DFT results

With r2SCAN+rVV10, we obtain for As3 Cs3 Mg2 Zn1 [#12] a magnetic moment per atom of 0.00 Bohr magnetons per atom.

Calculations on NaZr27Bi18N18 [P3m1] with r²SCAN yield a magnetic moment per atom of 0.00 Bohr magnetons per atom.

With r²SCAN, we obtain for O12 Sr1 W6 [#148] a magnetic moment per atom of 0.00 Bohr magnetons per atom.

Calculations on Br1 Cd8 Cu16 Mo1 Se7 Sn7 Te24 [#8] with r2SCAN+rVV10 (remark: the magnetic order is undecided) yield a magnetic moment per atom of 0.05 Bohr magnetons per atom.

With r2SCAN+rVV10, we obtain for Pd1 S1 Si1 [#29] a magnetic moment per atom of 0.00 Bohr magnetons per atom.

With r²SCAN, we obtain for CaTaN2 [P63/mmc] (remark: the magnetic order is undecided) a magnetic moment per atom of 0.15 Bohr magnetons per atom.

Calculations on I1 La3 O6 Th1 [#63] with r²SCAN yield a magnetic moment per atom of 0.00 Bohr magnetons per atom.

With r²SCAN, we obtain for Os4 Tl3 Zr6 [#139] (remark: the magnetic order is undecided) a magnetic moment per atom of 0.02 Bohr magnetons per atom.

With r²SCAN, we obtain for TaCoGe [F-43m] a magnetic moment per atom of 0.00 Bohr magnetons per atom.

Calculations on Bi13 O20 [#197] with HSE (remark: the magnetic order is undecided) yield a magnetic moment per atom of 0.03 Bohr magnetons per atom.

Calculations on Sc2CoGe6 [C2/m] with r²SCAN yield a magnetic moment per atom of 0.00 Bohr magnetons per atom.

Calculations on Li3 Nb1 S4 [#141] with r2SCAN+rVV10 yield a magnetic moment per atom of 0.00 Bohr magnetons per atom.